PBEsol predicts that cubic Co2Si (#225) has a frequency of the lowest Γ-point optical mode (negative values denote imaginary frequencies) of 243.2 1/cm.
PBEsol predicts that trigonal ordered In0.5Ga0.5As (#156) (+1.5% biaxial strain in the (11-20) plane) has a frequency of the lowest Γ-point optical mode (negative values denote imaginary frequencies) of 45.47 1/cm.
PBEsol gives zinc-blende HgSe (#216) (+2.4% biaxial strain in the (111) plane) a frequency of the lowest Γ-point optical mode (negative values denote imaginary frequencies) of 117.3 1/cm.
PBEsol predicts that trigonal BaCa2S3 (#164) has a frequency of the lowest Γ-point optical mode (negative values denote imaginary frequencies) of 87.15 1/cm and an average high-frequency dielectric constant of 5.288.